Simulation summary

Crystal & Space group & System & Method & Long-wavelength refractive index (IPA) & Static birefringence Δn (IPA) \\
\hline
NaBa$_2$Mg$_2$Sb$_2$As & P6$_3$/mmc, hexagonal & gap: HSE06, wavelength: 589, thickness: 50 & r2SCAN with independent particles and HSE06's gap, at long wavelengths & 2.93 & 0.060 \\
SrP & Immm & gap: own, wavelength: 589, thickness: 500 & r2SCAN with independent particles and r2SCAN's gap, at long wavelengths & 2.65 & 0.382 \\
Rb$_2$TiAs$_2$ & Ibam, orthorhombic & gap: HSE06, wavelength: 589, thickness: 500 & r2SCAN+rVV10 with independent particles and HSE06's gap, at long wavelengths & 2.79 & 1.213 \\
orthorhombic LuBa$_{3}$Sb$_{2}$O$_{9}$ & Immm, orthorhombic & gap: G0W0, wavelength: 297, thickness: 500 & r2SCAN with independent particles and G0W0's gap, at long wavelengths & 2.05 & 0.015 \\